Within r²SCAN, Y3In2Al in Cmmm is found to have a volume of 25.5 Å³/atom.
SrSnV2O8 in P-3m1 was studied in r²SCAN, where its volume equals 15.4 Å³/atom.
Within r²SCAN, Na3Pd3IrO8 in #12 is found to have a volume of 12.8 Å³/atom.
Na2LaBiSe4 in P2/m was studied in r2SCAN+rVV10, where its volume equals 27.2 Å³/atom.
HoP5 in P21/m was studied in r²SCAN, where its volume equals 20.2 Å³/atom.
Na5AmO4 in Immm was studied in r²SCAN, where its volume equals 14.9 Å³/atom.
Rb2Pm2PaSe6 in #12 was studied in r2SCAN+rVV10, where its volume equals 34.2 Å³/atom.
SrPd2Zn2 in #139 was studied in r²SCAN, where its volume equals 19.7 Å³/atom.